Compound  Space group  System  Method  net magnetic moment of the vacancy supercell relative to the pristine supercell [μB]
Ag2HgSiTeSe3  Cm  neutral V_Ag  r²SCAN+rVV10  0.00
Cr4OsGaC2  P-6m2  neutral Ga vacancy  DFT-PBEsol  0.00
Pb2Cu(BO3)2  P2_1/c  neutral V_O  DFT-r2SCAN  -2
Mn3Co  Cmcm  neutral V_Co  DFT-r2SCAN  -0.21
monoclinic niobium(IV) telluride  -  neutral V_Te  r²SCAN+rVV10  0.00
Mg3Hg2Se5  Imm2  neutral Se vacancy  r²SCAN+rVV10  0.00
FeCo4Ga  C2/m  neutral V_Co  DFT-r2SCAN  -1.78
Ag2CuPO4  P1  neutral V_O  DFT-r2SCAN  0.00
LiSbSe2  C2/c  neutral Se vacancy  r²SCAN+rVV10  0.00
quadruple perovskite LaCu3Ru4O12  -  neutral V_O  DFT-r2SCAN  0.02
half-Heusler MgPtSb  -  neutral V_Mg  DFT-r2SCAN  0.00
Sr3AlAs3  Cmce  neutral V_Al  DFT-r2SCAN  0.00